bare W(110) surface, reaction Hf(OtBu)4 → Hf(OtBu)3* + OtBu* (Hf(OtBu)4 = tetrakis(tert-butoxo)hafnium) at a full inhibitor layer of butanethiol (bound by BuSH → C4H9* + S* + ½ H2; 2.7 per nm²), less one molecule per cell,, 1.48 nm² cell, gas at 10 Pa
functional: transition-state theory on rev-vdW-DF2//r²SCAN+rVV10
remark: not checked against measurements; from a constrained structure, not a true saddle; the inhibitors move aside, over an unknown barrier; the product can fall back, so it assumes a further step that takes 1 s; with estimated vibrations
log10(net TOF / s⁻¹) at 150 °C, without competing reactions: -19.7
log10(net TOF / s⁻¹) at 250 °C, without competing reactions: -20.1
log10(net TOF / s⁻¹) at 350 °C, without competing reactions: -20.4

a-Si₃N₄ with 4.3 NH₂/nm² and 4.3 NH/nm², reaction Mo(CO)6 → MoC6O6(NH2)* (in which the surface's Si-N bond parts, with what it took from the surface in brackets) at a full inhibitor layer of HCOOH (bound by HCOOH + NH2* → CHO2* + NH3; 4.3 per nm²), 1.16 nm² cell, gas at 10 Pa
functional: transition-state theory on HSE06-D3(BJ)//r²SCAN+rVV10
remark: not checked against measurements; its edge-sharing tetrahedra may be unusually reactive; one patch of a glass that a learned potential made; the slab has a lower form; with estimated vibrations
log10(net TOF / s⁻¹) at 150 °C, without competing reactions: -12.3
log10(net TOF / s⁻¹) at 250 °C, without competing reactions: -10.4
log10(net TOF / s⁻¹) at 350 °C, without competing reactions: -9.0

SiOCH model surface of methylated a-SiO₂ (2.8 Si-CH₃/nm², 1.4 OH/nm²), reaction O-H* + SiH3(NiPr2) → O-SiH2(NiPr2)* + H2 (SiH3(NiPr2) = (diisopropylamino)silane), 1.45 nm² cell, gas at 10 Pa
functional: transition-state theory on optB88-vdW//r²SCAN+rVV10
remark: r2SCAN+rVV10 missed its lab check on sticking probabilities; one patch of a glass that a learned potential made; the slab may have a lower form; with estimated vibrations
log10(net TOF / s⁻¹) at 150 °C, without competing reactions: -11.3
log10(net TOF / s⁻¹) at 250 °C, without competing reactions: -9.7
log10(net TOF / s⁻¹) at 350 °C, without competing reactions: -8.6
log10(net TOF / s⁻¹) at 450 °C, without competing reactions: -7.7

bare Mo(110), reaction Ru(tmm)(CO)3 → C7H5O3Ru* + H* (by C-H scission; Ru(tmm)(CO)3 = tricarbonyl(trimethylenemethane)ruthenium) at a full inhibitor layer of bis(dimethylamino)dimethylsilane (bound by SiMe2(NMe2)2 → SiC6H17N2* + ½ H2; 2.0 per nm²), 1.54 nm² cell, gas at 10 Pa
functional: transition-state theory on optB88-vdW//r²SCAN+rVV10
remark: not checked against measurements; an unconfirmed saddle; assumes that the H is carried off; the inhibitors move aside, over an unknown barrier; with estimated vibrations
log10(net TOF / s⁻¹) at 150 °C, without competing reactions: 3.8
log10(net TOF / s⁻¹) at 250 °C, without competing reactions: 2.6
log10(net TOF / s⁻¹) at 350 °C, without competing reactions: 1.8

amorphous WO₃ surface bearing 4.1 OH groups per square nanometer, a model of the native oxide on W metal, reaction OH* + H2 → H* + H2O, 1.46 nm² cell, gas at 10 Pa
functional: transition-state theory on HSE06-D3(BJ)//r²SCAN+rVV10
remark: r2SCAN+rVV10 missed its lab check on barriers; an upper limit; from a constrained structure, not a true saddle; one patch of a glass that a learned potential made; with estimated vibrations
log10(net TOF / s⁻¹) at 150 °C, without competing reactions: -14.8
log10(net TOF / s⁻¹) at 250 °C, without competing reactions: -11.2
log10(net TOF / s⁻¹) at 350 °C, without competing reactions: -8.8
log10(net TOF / s⁻¹) at 450 °C, without competing reactions: -7.0

amorphous MoO₃ with 4.1 OH/nm² (model of the native oxide on Mo), reaction O-[C6H11]* + HfCl4 → O-HfCl3* + [C6H11]Cl at a full inhibitor layer of 3-hexyne (bound by hexyne + H* → C6H11*; 2.7 per nm²), less one molecule per cell,, 1.46 nm² cell, gas at 10 Pa
functional: transition-state theory on optB88-vdW//r²SCAN+rVV10
remark: not checked against measurements; a structure isn't fully relaxed; from a constrained structure, not a true saddle; one patch of a glass that a learned potential made; with estimated vibrations
log10(net TOF / s⁻¹) at 150 °C, without competing reactions: -10.3
log10(net TOF / s⁻¹) at 250 °C, without competing reactions: -8.4
log10(net TOF / s⁻¹) at 350 °C, without competing reactions: -7.1

bare Ru(0001) surface, reaction Hf(NMe2)4 → Hf(NMe2)3* + NMe2* (Hf(NMe2)4 = tetrakis(dimethylamido)hafnium) at a full inhibitor layer of pivalic acid (bound by tBuCOOH → C5H9O2* + ½ H2; 3.8 per nm²), 1.57 nm² cell, gas at 10 Pa
functional: transition-state theory on optB88-vdW//r²SCAN+rVV10
remark: not checked against measurements; from a constrained structure, not a true saddle; the final products' energy is unknown; with estimated vibrations
log10(net TOF / s⁻¹) at 150 °C, without competing reactions: -58.7
log10(net TOF / s⁻¹) at 250 °C, without competing reactions: -48.8
log10(net TOF / s⁻¹) at 350 °C, without competing reactions: -42.0

a-HfO₂ (6.7 OH/nm²), reaction [C3H7O]* + HfCp(NMe2)3 → NMe2* + [C3H7O]Hf(C5H5)(NMe2)2 (HfCp(NMe2)3 = (cyclopentadienyl)tris(dimethylamido)hafnium) at a full inhibitor layer of isopropanol (bound by iPrOH + OH* → C3H7O* + H2O; 5.0 per nm²), less one molecule per cell,, 1.19 nm² cell, gas at 10 Pa
functional: transition-state theory on optB88-vdW//r²SCAN+rVV10
remark: not checked against measurements; from a constrained structure, not a true saddle; one patch of a glass that a learned potential made; the final products' energy is unknown; with estimated vibrations
log10(net TOF / s⁻¹) at 150 °C, without competing reactions: -47.6
log10(net TOF / s⁻¹) at 250 °C, without competing reactions: -39.8
log10(net TOF / s⁻¹) at 350 °C, without competing reactions: -34.6

amorphous Ta2O5 with 4.7 OH per nm², reaction O-H* + Ru(tmm)(CO)3 → O-Ru(CO)3(tmm·H)* (Ru(tmm)(CO)3 = tricarbonyl(trimethylenemethane)ruthenium) at a full inhibitor layer of acetic acid (bound by AcOH + OH* → C2H3O2* + H2O; 3.9 per nm²), less one molecule per cell,, 1.27 nm² cell, gas at 10 Pa
functional: transition-state theory on r²SCAN+rVV10
remark: not checked against measurements; one patch of a glass that a learned potential made; the product can fall back, so it assumes a further step that takes 1 s; the slab has a lower form; with estimated vibrations
log10(net TOF / s⁻¹) at 150 °C, without competing reactions: -6.1
log10(net TOF / s⁻¹) at 250 °C, without competing reactions: -7.6
log10(net TOF / s⁻¹) at 350 °C, without competing reactions: -8.7

bare Cu(111) surface, reaction Hf(NMe2)4 → C8H23HfN4* + H* (by C-H scission; Hf(NMe2)4 = tetrakis(dimethylamido)hafnium) at a full inhibitor layer of pyridine (bound by pyridine → C5H4N* + ½ H2; 4.7 per nm²), 1.48 nm² cell, gas at 10 Pa
functional: transition-state theory on r²SCAN+rVV10
remark: not checked against measurements; a product has no bond to the surface, and might desorb; assumes that the H is carried off; the inhibitors move aside, over an unknown barrier; with estimated vibrations
log10(net TOF / s⁻¹) at 150 °C, without competing reactions: -29.2
log10(net TOF / s⁻¹) at 250 °C, without competing reactions: -24.6
log10(net TOF / s⁻¹) at 350 °C, without competing reactions: -21.5

clean (100)-oriented TiN surface, reaction [Cl]* + Ru(EtCp)2 → EtCp* + [Cl]Ru(EtCp) (Ru(EtCp)2 = bis(ethylcyclopentadienyl)ruthenium) at a full inhibitor layer of dichlorodimethylsilane (bound by SiMe2Cl2 → SiC2H6Cl* + Cl*; 1.7 per nm²), less one molecule per cell,, 1.78 nm² cell, gas at 10 Pa
functional: transition-state theory on optB88-vdW//r²SCAN+rVV10
remark: not checked against measurements; with estimated vibrations
log10(net TOF / s⁻¹) at 150 °C, without competing reactions: -28.6
log10(net TOF / s⁻¹) at 250 °C, without competing reactions: -20.7
log10(net TOF / s⁻¹) at 350 °C, without competing reactions: -16.9

a-TiO₂ (4.1 OH/nm²), reaction O-H* + MoCl5 → O-MoCl4* + HCl at a full inhibitor layer of aniline (bound by aniline + OH* → C6H6N* + H2O; 2.7 per nm²), less one molecule per cell,, 1.46 nm² cell, gas at 10 Pa
functional: transition-state theory on rev-vdW-DF2//r²SCAN+rVV10
remark: not checked against measurements; from a constrained structure, not a true saddle; its electronic state is in doubt; one patch of a glass that a learned potential made; the products lie above the transition state; with estimated vibrations
log10(net TOF / s⁻¹) at 250 °C, without competing reactions: 3.9
log10(net TOF / s⁻¹) at 400 °C, without competing reactions: 3.4
log10(net TOF / s⁻¹) at 550 °C, without competing reactions: 2.7

hydroxylated m-ZrO₂(1̄11) with 4.5 bridging OH/nm², reaction O-H* + HfCl4 → O-HfCl3* + HCl at a full inhibitor layer of acetylacetone (enol) (bound by Hacac + OH* → C5H7O2* + H2O; 3.0 per nm²), 1.33 nm² cell, gas at 10 Pa
functional: transition-state theory on rev-vdW-DF2//r²SCAN+rVV10
remark: not checked against measurements; from a constrained structure, not a true saddle; with estimated vibrations
log10(net TOF / s⁻¹) at 150 °C, without competing reactions: -7.1
log10(net TOF / s⁻¹) at 250 °C, without competing reactions: -5.8
log10(net TOF / s⁻¹) at 350 °C, without competing reactions: -4.9

H/Si(110) (1 H on each first-layer Si), reaction Si-H* + SiH3Cl → Si-SiH3* + HCl, 1.25 nm² cell, gas at 10 Pa
functional: transition-state theory on HSE06-D3(BJ)//r²SCAN+rVV10
remark: r2SCAN+rVV10 missed its lab check on sticking probabilities; with estimated vibrations
log10(net TOF / s⁻¹) at 150 °C, without competing reactions: -22.3
log10(net TOF / s⁻¹) at 250 °C, without competing reactions: -17.9
log10(net TOF / s⁻¹) at 350 °C, without competing reactions: -14.8
log10(net TOF / s⁻¹) at 450 °C, without competing reactions: -12.6

Cu2O(100) with 5.6 bridging OH per nm² (a model of copper's native oxide), reaction O-H* + MoCp2H2 → O-MoH2(C5H5)* + CpH (with that O pulled off the surface; MoCp2H2 = bis(cyclopentadienyl)dihydridomolybdenum), 1.43 nm² cell, gas at 10 Pa
functional: transition-state theory on rev-vdW-DF2//r²SCAN+rVV10
remark: this method missed its lab check on sticking probabilities; other bonds change too; with estimated vibrations
log10(net TOF / s⁻¹) at 150 °C, without competing reactions: -13.9
log10(net TOF / s⁻¹) at 250 °C, without competing reactions: -11.5
log10(net TOF / s⁻¹) at 350 °C, without competing reactions: -9.8
log10(net TOF / s⁻¹) at 450 °C, without competing reactions: -8.6

bare Pt(111) surface, reaction Ru(dmbd)(CO)3 → C9H9O3Ru* + H* (by C-H scission; Ru(dmbd)(CO)3 = tricarbonyl(2,3-dimethylbutadiene)ruthenium), 1.07 nm² cell, gas at 10 Pa
functional: transition-state theory on optB88-vdW//r²SCAN+rVV10
remark: r2SCAN+rVV10 missed its lab check on sticking probabilities; assumes that the H is carried off; its electronic state is in doubt; the adsorbed molecule has a nearly broken bond; with estimated vibrations
log10(net TOF / s⁻¹) at 150 °C, without competing reactions: 4.2
log10(net TOF / s⁻¹) at 250 °C, without competing reactions: 4.1
log10(net TOF / s⁻¹) at 350 °C, without competing reactions: 4.1
log10(net TOF / s⁻¹) at 450 °C, without competing reactions: 4.1